Calculated properties

gas-phase dissociation Ru(allyl)2 → Ru(allyl) + allyl
functional: B2GP-PLYP-D3(BJ)//ωB97X-D3(BJ)
remark: not checked against measurements; a ground state's spin is unsure
bond strength (BDE, 0 K): 3.33 eV

the gas-phase dissociation (CH2SiCl2)2 → C2H3Cl4Si2 (SMILES Cl[Si]1(Cl)[CH][Si](Cl)(Cl)C1) + H, parent molecule: 1,1,3,3-tetrachloro-1,3-disilacyclobutane
functional: CCSD(T)//ωB97X-D3(BJ)
remark: not checked against measurements
bond strength (BDE, 0 K): 4.23 eV

the gas-phase dissociation Rh(dmae) → Rh + dmae, dmae: 2-dimethylaminoethoxo
functional: ωB97M-V//ωB97X-D3(BJ)
remark: not checked against measurements; a ground state's spin is unsure; spin-contaminated; an atom's spin-orbit lowering may be too small
bond strength (BDE, 0 K): 3.41 eV

unimolecular decomposition of NH2I(g) to NHI(g) and H(g)
functional: B2GP-PLYP-D3(BJ)//ωB97X-D3(BJ)
remark: not checked against measurements
bond strength (BDE, 0 K): 3.98 eV

cleavage of the MoCl3–NH2 bond in gas-phase MoCl3(NH2)
functional: ωB97M-V//ωB97X-D3(BJ)
remark: not checked against measurements
bond strength (BDE, 0 K): 3.01 eV

gas-phase dissociation Ru(cod)(CO)2 → Ru(cod)(CO) + CO, cod: 1,5-cyclooctadiene
functional: r2SCAN-D4//ωB97X-D3(BJ)
remark: not checked against measurements
bond strength (BDE, 0 K): 2.03 eV

unimolecular decomposition of MnOBr(g) to MnO(g) and Br(g)
functional: PBE0-D3(BJ)//ωB97X-D3(BJ)
remark: not checked against measurements
bond strength (BDE, 0 K): 3.14 eV

gas-phase dissociation PCl2(OSiMe3) → PCl2 + OSiMe3
functional: B2GP-PLYP-D3(BJ)//ωB97X-D3(BJ)
remark: not checked against measurements
bond strength (BDE, 0 K): 4.46 eV

gas-phase dissociation SiMe3(OEt) → SiMe2(OEt) + CH3
functional: PBE0-D3(BJ)//ωB97X-D3(BJ)
remark: not checked against measurements
bond strength (BDE, 0 K): 3.83 eV

cleavage of the Rh(CO)(NO)–CO bond in gas-phase Rh(CO)2(NO)
functional: CCSD(T)//ωB97X-D3(BJ)
remark: not checked against measurements; some of this molecule's thresholds have a large triples correction
bond strength (BDE, 0 K): 1.06 eV

the gas-phase dissociation SnH2(OH) → SnH(OH) + H
functional: B2GP-PLYP-D3(BJ)//ωB97X-D3(BJ)
remark: not checked against measurements
bond strength (BDE, 0 K): 1.39 eV

gas-phase dissociation ZrCl4(OMe2) → ZrCl3(OMe2) + Cl
functional: r2SCAN-D4//ωB97X-D3(BJ)
remark: not checked against measurements
bond strength (BDE, 0 K): 4.77 eV

the gas-phase dissociation HNCO → CO + NH, parent molecule: isocyanic acid
functional: ωB97M-V//ωB97X-D3(BJ)
remark: not checked against measurements
bond strength (BDE, 0 K): 3.75 eV

unimolecular decomposition of FeOF2(g) to FeOF(g) and F(g)
functional: r2SCAN-D4//ωB97X-D3(BJ)
remark: not checked against measurements; the double hybrid and the other functionals disagree; a ground state's spin is unsure
bond strength (BDE, 0 K): 4.05 eV

gas-phase dissociation GeH(vinyl) → GeH + C2H3
functional: B2GP-PLYP-D3(BJ)//ωB97X-D3(BJ)
remark: not checked against measurements
bond strength (BDE, 0 K): 3.20 eV

gas-phase dissociation HfCl4(NMe3) → HfCl3(NMe3) + Cl
functional: B2GP-PLYP-D3(BJ)//ωB97X-D3(BJ)
remark: not checked against measurements
bond strength (BDE, 0 K): 5.19 eV